Computed values

CaF2 (space group Fm-3m)
functional: DFT (PBE)
magnetic moment: 0.0 Bohr magnetons per atom

Sr2Bi3Fe3O12 (space group P1)
functional: DFT (r2SCAN)
magnetic moment: 0.2 Bohr magnetons per atom

Zn2P2S6 (space group R-3)
functional: DFT (r2SCAN)
magnetic moment: 0.0 Bohr magnetons per atom

LiNiMnO4 (space group Imma)
functional: r2SCAN+U
magnetic moment: 0.0 Bohr magnetons per atom

barium titanium selenide (BaTiSe3) (space group P63/mmc)
functional: DFT (PBE)
magnetic moment: 0.0 Bohr magnetons per atom

Au4Zn (space group I4/m)
functional: DFT (PBE)
magnetic moment: 0.0 Bohr magnetons per atom

Mg4NiSiH4 (space group C2/m)
functional: DFT (r2SCAN)
magnetic moment: 0.0 Bohr magnetons per atom

Cs2PdAs2 (space group Cmcm)
functional: DFT (PBE)
magnetic moment: 0.0 Bohr magnetons per atom